DFT results

- β-Si3N4(0001) terminated with 6.0 NH2 and 6.0 NH groups per nm², reaction N-H* + N-SiH2(NHtBu)* → (N)2SiH2* + tBuNH2 (later ligand exchange; following N-H* + SiH2(NHtBu)2 → N-SiH2(NHtBu)* + tBuNH2; the grafted Si is bonded to one NH of the surface), slab model with a 1.50 nm² lateral cell: RPBE//r²SCAN+rVV10 (remark: r2SCAN+rVV10 missed its lab check on barriers) activation energy 2.36 eV, reverse barrier height with respect to the products in their adsorbed state 1.97 eV
- otherwise clean Si0.5Ge0.5(001)-(2×1) strained to the Si lattice constant (−2.0%), reaction SiH2Cl* → SiH2* + Cl* (decomposition of an adsorbed fragment; the group's Cl moves to a surface Si atom that is three or more bonds from its site, and its Si atom bonds to a surface Ge atom that is two bonds from its site) at the two atoms of one dimer (Si-SiH2Cl and Si-Cl), slab model with a 2.36 nm² lateral cell: rev-vdW-DF2//r²SCAN+rVV10 (remark: r2SCAN+rVV10 missed its lab check on barriers; a state with two lone dangling bonds may have a lower, spin-polarized form; one random arrangement of the alloy; the reference surface relaxed to a lower form) activation energy 0.84 eV, reverse barrier 0.63 eV